MVS gives Ba2Ti3O8 (C2/m) (remark: doubtful) a conduction-band effective mass of 2.50 m_0.
DFT (r2SCAN) predicts that Rb3Tl2InO6 (C2/m) has a conduction-band effective mass of 0.31 m_0.